Formula  Space group  Case  Functional  Remark  Result
TiNbV  P4/nmm  -  SCAN+rVV10  -  density of states within about 0.2 eV of the Fermi level 1.465 states/eV per atom
PdAuSn6Sb2  -  (100) slab, slab thickness of about 12 Å, indexed in the ordered cell, Sn atoms nearest the surface replaced with Bi  HSE  -  density of states within about 0.2 eV of the Fermi level 0.402 states/eV per atom
Ga3B2P3Sb2  R3m  -  HSE  -  density of states within about 0.2 eV of the Fermi level 0.083 states/eV per atom
Hf2Ir  I4/mmm  (100) surface, 4.9 Å film  SG4  -  density of states within about 0.2 eV of the Fermi level 1.146 states/eV per atom
MgNbCo2(1 1 0)  P4/mmm  8.6 Å thick film  mBEEF  -  density of states within about 0.2 eV of the Fermi level 0.676 states/eV per atom; spin polarisation near the Fermi level -10.78 %; largest spin moment on one atom 1.189 μB
Bi3S4  R-3m  -  r2SCAN+D3(BJ)  -  density of states within about 0.2 eV of the Fermi level 0.333 states/eV per atom
WMoCr(1 0 0)  P4/nmm  4.6 Å thick film  HSE12s+SOC  doubtful  density of states within about 0.2 eV of the Fermi level 0.840 states/eV per atom
RuRh3  P4/mmm  -  r²SCAN  -  density of states within about 0.2 eV of the Fermi level 1.168 states/eV per atom; mean Fermi velocity 5.065 10⁵ m/s
SrAu2Ag2  I4/mmm  -  vdW-DF3-opt2  -  density of states within about 0.2 eV of the Fermi level 0.373 states/eV per atom
Y2CuGe6(0 1 0)  Amm2  4.0 Å thick film  GGA-PBEsol  -  density of states within about 0.2 eV of the Fermi level 0.489 states/eV per atom
Hf2Ti2N3  C2/m  -  optB88-vdW  -  density of states within about 0.2 eV of the Fermi level 0.451 states/eV per atom
BaAgGaGe2(1 0 0)  I-4m2  9.2 Å thick film  HSE  -  density of states within about 0.2 eV of the Fermi level 0.282 states/eV per atom
Sc2ZrNiAu2Al3  -  (010) slab, film thickness ca. 12 Å, Miller–Bravais indices {10-10} in the underlying hexagonal lattice  HSE12s  -  density of states within about 0.2 eV of the Fermi level 0.494 states/eV per atom
B1 GaP(0 0 1)  -  5.1 Å thick film  rSCAN  -  density of states within about 0.2 eV of the Fermi level 0.557 states/eV per atom
Ta2VFe(1 1 0)  Fm-3m  10.8 Å thick film  r²SCAN  -  density of states within about 0.2 eV of the Fermi level 1.088 states/eV per atom
Ba3Zn4Ge2  C2/m  (110) surface, 4.1 Å film  r²SCAN  doubtful  density of states within about 0.2 eV of the Fermi level 0.360 states/eV per atom
IrRh2Pt(11-20)  R-3m  6.8 Å thick film  r2SCAN+SOC  -  density of states within about 0.2 eV of the Fermi level 1.406 states/eV per atom
ScVB4  -  (11-20) slab, ~8 Å thick, outermost Sc replaced by Y  MS1  -  density of states within about 0.2 eV of the Fermi level 0.279 states/eV per atom
Ru4FeIr4  I4/mmm  (101) surface, 6.8 Å film  GGA-PBEsol  -  density of states within about 0.2 eV of the Fermi level 1.275 states/eV per atom; spin polarisation near the Fermi level 1.80 %; largest spin moment on one atom 2.468 μB
TiNb2Ru3  P-3m1  (10-10) surface, 3.8 Å film  r²SCAN  doubtful  density of states within about 0.2 eV of the Fermi level 0.838 states/eV per atom
HfZrVS6  R3  nanosheet, 2 ML  r2SCAN+D3(BJ)  -  density of states within about 0.2 eV of the Fermi level 0.356 states/eV per atom; spin polarisation near the Fermi level 99.07 %; largest spin moment on one atom 1.164 μB
MoPd3(11-20)  R-3m  11.0 Å thick film  mTASK  -  density of states within about 0.2 eV of the Fermi level 0.851 states/eV per atom
SrNiGe2  Cmcm  (001) surface, 4.2 Å film  r²SCAN  -  density of states within about 0.2 eV of the Fermi level 0.691 states/eV per atom
CaZn2GaAl  I-4m2  -  EV93  -  density of states within about 0.2 eV of the Fermi level 0.337 states/eV per atom